DFT results

PET-MAD-S 1.6 (machine-learned potential) gives Ag2HgSnS3Se (Cm) (-2% uniaxial strain along [010]) a volume of 25 Å³ per atom.
r²SCAN predicts that La2Mn4AlGa3C2 (I4mm) has an energy of formation of -0.4 eV per atom.